DFT results

formula & space group & case & method & result \\
\hline
Cu$_{2}$GaAlS$_{4}$ & I$\bar{4}$ & (110) face & r2SCAN+rVV10 & surface energy per unit area 0.75 J/m^2 \\
Zr5NiSb9 & P4/n & - & r²SCAN & mean atomic volume 23.1 Å^3/atom \\
Lu$_{7}$TiNb$_{8}$C$_{16}$ & P$\bar{1}$ & - & r²SCAN & heat of formation -0.69 eV/atom \\
Sr$_{2}$Al$_{2}$SiO$_{7}$ & P2$_{1}$ & - & an estimate of Ce³⁺'s light (r2SCAN+U ΔSCF and a learned potential's force constants, scaled to measurement) & estimated Ce³⁺ 5d→4f emission energy 3.46 eV \\